HSE run on V_O near the interface of SiO₂ and Si₃N₄, with SiO₂ on top, z = 0.4 Å into a-Si₃N₄ (z = 0 at interface 2), bonding neighbors: 2 Si (remark: one site in one model; this method missed its lab check) finished: isotropic Si-29 hyperfine coupling of the atom with the most spin (charge state +1) = -369.8 MHz
HSE run on O vacancy with added F near the interface of SiO2 on Si0.75Ge0.25(001) strained to Si, in the amorphous SiO₂, 1.8 Å away from interface 1 (remark: one site in one model; this method missed its lab check) finished: isotropic Si-29 hyperfine coupling of the atom with the most spin (charge state 0) = -413.5 MHz
HSE run on threefold-coordinated Si atom with one dangling bond and three O neighbours, near the interface between SiO₂ and Si(001), in the amorphous SiO₂, 3.1 Å away from interface 1 (remark: one site in one model; this method missed its lab check) finished: isotropic Si-29 hyperfine coupling of the atom with the most spin (charge state 0) = -1276.7 MHz
HSE run on C on Si's site with added H near the interface of HfO2/SiO2 on Si0.75Ge0.25(001) strained to Si, 3.1 Å into the Si0.75Ge0.25 from interface 1, the upper (001) face of Si0.75Ge0.25 against SiO2 (remark: one site in one model; this method missed its lab check) finished: isotropic Si-29 hyperfine coupling of the atom with the most spin (charge state 0) = -158.1 MHz